Computed values

At the r2SCAN level, Sc4Cd3Al in P4/mmm shows a bare plasma frequency ωpl of 3.36 eV, a Fermi-surface rms average of vF of 3.46 ×10⁵ m/s, a ρ0λ product of 16.9 ×10⁻¹⁶ Ω m², a minimum plasma frequency of 2.69 eV, a largest intraband plasma frequency of 3.64 eV and a ρλ along the most favorable axis of 14.2 ×10⁻¹⁶ Ω m².